First-principles data

Formula	Space group	Theory	Result
rhombohedral AlGa3Pd4	R3	DFT-r2SCAN	states at the Fermi level per eV per atom of its element (Pd 4d) 0.16; states at the Fermi level per eV per atom of its element (Ga 4s) 0.067; states at the Fermi level per eV per atom of its element (Ga 4p) 0.25; states at the Fermi level per eV per atom of its element (Al 3p) 0.22
tetragonal GaMgSc2C	P4/mmm	DFT-r2SCAN	states at the Fermi level per eV per atom of its element (Sc 3d) 0.63; states at the Fermi level per eV per atom of its element (Ga 4s) 0.018; states at the Fermi level per eV per atom of its element (Ga 4p) 0.96; states at the Fermi level per eV per atom of its element (C 2p) 0.27
MgZr3PdPt2In2	Amm2	DFT-r2SCAN	states at the Fermi level per eV per atom of its element (Zr 4d) 0.68; states at the Fermi level per eV per atom of its element (Pd 4d) 0.12; states at the Fermi level per eV per atom of its element (Pt 5d) 0.15; states at the Fermi level per eV per atom of its element (In 5s) 0.024; states at the Fermi level per eV per atom of its element (In 5p) 0.30
hexagonal Al3MnHf3Ge2	P-62m	DFT-r2SCAN	states at the Fermi level per eV per atom of its element (Hf 5d) 0.59; states at the Fermi level per eV per atom of its element (Mn 3d) 0.71; states at the Fermi level per eV per atom of its element (Al 3p) 0.11; states at the Fermi level per eV per atom of its element (Ge 4s) 0.005; states at the Fermi level per eV per atom of its element (Ge 4p) 0.063
tetragonal PtPd14Mg	P4/mmm	DFT-r2SCAN	states at the Fermi level per eV per atom of its element (Pd 4d) 1.22; states at the Fermi level per eV per atom of its element (Pt 5d) 1.32
ScHf2Co	Cmcm	DFT-r2SCAN	states at the Fermi level per eV per atom of its element (Sc 3d) 1.06; states at the Fermi level per eV per atom of its element (Hf 5d) 0.78; states at the Fermi level per eV per atom of its element (Co 3d) 0.56
TiTaMoMn	F-43m	DFT-r2SCAN	states at the Fermi level per eV per atom of its element (Ti 3d) 0.86; states at the Fermi level per eV per atom of its element (Ta 5d) 0.51; states at the Fermi level per eV per atom of its element (Mo 4d) 0.48; states at the Fermi level per eV per atom of its element (Mn 3d) 1.22
monoclinic GaZn6Rh2	C2/m	DFT-r2SCAN	states at the Fermi level per eV per atom of its element (Rh 4d) 0.44; states at the Fermi level per eV per atom of its element (Zn 3d) 0.008; states at the Fermi level per eV per atom of its element (Ga 4s) 0.069; states at the Fermi level per eV per atom of its element (Ga 4p) 0.30
TiNiRuGa	F-43m	DFT-r2SCAN	states at the Fermi level per eV per atom of its element (Ti 3d) 0.66; states at the Fermi level per eV per atom of its element (Ni 3d) 0.61; states at the Fermi level per eV per atom of its element (Ru 4d) 0.47; states at the Fermi level per eV per atom of its element (Ga 4s) 0.016; states at the Fermi level per eV per atom of its element (Ga 4p) 0.23
tetragonal Ga3AuNa	I4mm	DFT-r2SCAN	states at the Fermi level per eV per atom of its element (Au 5d) 0.11; states at the Fermi level per eV per atom of its element (Ga 4s) 0.074; states at the Fermi level per eV per atom of its element (Ga 4p) 0.44
tetragonal AuRhTa2	I4/mmm	DFT-r2SCAN	states at the Fermi level per eV per atom of its element (Ta 5d) 0.73; states at the Fermi level per eV per atom of its element (Rh 4d) 0.57; states at the Fermi level per eV per atom of its element (Au 5d) 0.14
hexagonal Ga3CuTi5	P6_3/mcm	DFT-r2SCAN	states at the Fermi level per eV per atom of its element (Ti 3d) 1.10; states at the Fermi level per eV per atom of its element (Cu 3d) 0.15; states at the Fermi level per eV per atom of its element (Ga 4s) 0.008; states at the Fermi level per eV per atom of its element (Ga 4p) 0.18